First-principles data

Within TPSS, orthorhombic Ti3MoW2Ge2Si [No. 38] is found to have a N(E) within ~0.4 eV of EF of 0.742 states/eV per atom and an enthalpy of mixing ΔH_mix from the P-62m end members Ti3Mo3Ge2Si and Ti3W3Ge2Si of -0.960 meV/atom.
Within HISS, orthorhombic BaCa3ZnAg [No. 44] is found to have a N(E) within ~0.4 eV of EF of 0.736 states/eV per atom and an enthalpy of mixing ΔH_mix from the P4mm end members BaCa3Zn2 and BaCa3Ag2 of 6.392 meV/atom.
Within HSE12s, orthorhombic RuIrO4 [No. 65] is found to have a N(E) within ~0.4 eV of EF of 0.284 states/eV per atom.
orthorhombic Sc3Zr3Ru3CuPt2 [No. 44] was studied in LDA, where its N(E) within ~0.4 eV of EF equals 0.613 states/eV per atom.